At the PBEsol on r²SCAN+rVV10 geometries level, a free-standing (111) film of 5 cation layers cut from rhombohedral (R3) HfO2 (indexed on a 5.1 × 5.1 × 5.1 Å cell, with 1 HF taken up on each face per 44 Å² cell, faces named by its polarization as cut) (remark: not checked against measurements; the film left that phase as it relaxed, and what it became depends on the search) shows an excess energy per surface area (mean of both faces, relative to the crystal and free HF at 0 K) of 0.186 J/m² and an energy relative to the bulk monoclinic (P21/c) phase and free HF at 0 K of 243.7 meV per cation.